Calculated properties

Compound	Case	Functional	Remark	Ground-state intrinsic atomic orbital (IAO) charge on the nitrogen atom [e]
amorphous Al<sub>2</sub>O<sub>3</sub> film on amorphous InGaZn<sub>4</sub>O<sub>7</sub>	added N atom (bonded to 2 Ga at 1.90 Å, 1 Al at 1.90 Å and 1 Zn at 2.06 Å; 0.9 Å into the amorphous InGaZn4O7 from the interface) at an O vacancy with added N (charge -1; 0.9 Å into the amorphous InGaZn4O7 from the interface) in a stack	HSE06	one small model of the interface	-1.09
GaN/SiO<sub>2</sub> heterostructure formed on the polar surfaces of GaN	N atom (bonded to 1 Ge at 1.79 Å and 3 Ga at 1.97 to 2.01 Å; bonded to the added Ge; 1.6 Å into the GaN from the interface at the Ga face (0001) of GaN) at a Ga dangling bond (backed by three N) with Ge in place of the Ga (charge +2; 1.2 Å into the GaN from the interface at the Ga face (0001) of GaN) in a stack	HSE06	one small model of the interface	-0.87
Al<sub>0.25</sub>Ga<sub>0.75</sub>N/Si<sub>3</sub>N<sub>4</sub> heterostructure formed on the polar surfaces of Al<sub>0.25</sub>Ga<sub>0.75</sub>N	N atom (bonded to 2 Al at 1.84 to 1.94 Å and 2 Ga at 1.90 to 1.91 Å; 4.6 Å from the defect's centre; 1.3 Å into the Al0.25Ga0.75N from the interface at the N face (000-1) of Al0.25Ga0.75N) at an N vacancy (charge +3; 5.8 Å into the Al0.25Ga0.75N from the interface at the N face (000-1) of Al0.25Ga0.75N) in a stack	HSE06	one small model of the interface	-1.01
GaN/Si<sub>3</sub>N<sub>4</sub> heterostructure formed on the polar surfaces of GaN	N atom (bonded to 3 Si at 1.69 to 1.83 Å; 2.6 Å from the defect's centre; 5.1 Å into the amorphous Si3N4 from the interface at the Ga face (0001) of GaN) at an N dangling bond (backed by two Si) (charge 0; spin moment 1 μB; 3.3 Å into the amorphous Si3N4 from the interface at the Ga face (0001) of GaN) in a stack	HSE06	one small model of the interface	-1.08